DFT results

At the optB88-vdW//rev-vdW-DF2 level, Al(C2H5)3Cl* + RuCl(CO)3* → Al(C2H5)2Cl* + Ru(C2H5)Cl(CO)3* on RuAl(110) (Al/Ru termination) (remark: the same calculation in rev-vdW-DF2 missed its lab check; a bond is so stretched that an adsorbate may be little more than its pieces; a lower path, on which other bonds change too, may exist; the barrier may be far too high, as the path may not begin at the reactant's lowest pose; only an estimate, as no saddle converged) shows a barrier height from the separately adsorbed reactants of 1.92 eV.
According to rev-vdW-DF2, the reaction Ir(EtCp)(chd)* + O* → Ir(cyclo[CH2CHCHCHCHCH])(EtCp)* + OH* on Ir(100) (chd: 1,3-cyclohexadiene) (remark: this method missed its lab check; an adsorbed state has a lower form, perhaps behind a barrier; a lower path, on which other bonds change too, may exist) has a barrier height from the separately adsorbed reactants of 1.28 eV.
At the optB88-vdW//rev-vdW-DF2 level, H2O* + O* -> 2 OH* on Rh(111), O precoverage 11.9 per nm² (simulation cell of 1.01 nm² in the surface plane) (remark: the same calculation in rev-vdW-DF2 missed its lab check on clean surfaces' barriers; the layer rearranges into a higher form than its reference, and a lower one may exist; the top lies below the separated reactants or products) shows a barrier height from the separately adsorbed reactants of 0.73 eV, a reverse activation barrier from the separately adsorbed products of -0.02 eV and a ΔΔE_TS (covered − clean, each vs. gas phase) of 1.48 eV.
At the rev-vdW-DF2 level, the reaction Ru(cymene)(tmm)* + O* → Ru(tmm)* + cyclo[C(CH(CH3)2)CH(O)CHC(CH3)CHCH]* on Ru(0001) precovered with 7.5 O per nm² (1.59 nm² cell, cymene: p-cymene, tmm: trimethylenemethane) (remark: this method missed its lab check on clean surfaces' barriers; only an estimate, as no saddle converged) shows a barrier height from the separately adsorbed reactants of 2.64 eV.
According to rev-vdW-DF2, the reaction MoH2(EtCp)2* + O* → MoH2(cyclo[C(CHCH3)CHCHCHCH])(EtCp)* + OH* on Mo(110) precovered with 9.1 O per nm² (simulation cell of 1.75 nm² in the surface plane) (remark: this method missed its lab check on clean surfaces' barriers; an adsorbate's ring lies on the surface, and has nearly left its metal; a lower minimum lies just before the saddle) has a barrier height from the separately adsorbed reactants of 1.26 eV.
At the r²SCAN+rVV10//rev-vdW-DF2 level, the reaction Zr(CH3)2Cp2* + H* → Zr(CH3)Cp2* + CH4* on Al-terminated D023-ZrAl3(110) (remark: the same calculation in rev-vdW-DF2 missed its lab check; the barrier may be far too high, as the path may not begin at the reactant's lowest pose) shows a barrier height from the separately adsorbed reactants of 0.98 eV.